First-principles data

Calculations on Al substituting for Co (11-fold site) in CuCo2Ge2 in P2/c (1 in 12) with r2SCAN yield a lattice parameter a of 3.851 Å, a length of lattice vector b of 6.665 Å, a unit-cell edge length c of 4.981 Å, a ⟨d⟩ from the doped site to its 11 NNs of 2.542 Å and a per-atom volume change ΔV/V_0 of 1.616 %.
Calculations on Zr at the Ta position (site 2 of 2) in Ti₃Ta₂NbRu₆ in P4mm (1/4 substitution) with SCAN (remark: doubtful: it includes the strain energy of another functional's geometry) yield a substitution energy E_sub of -0.7 eV.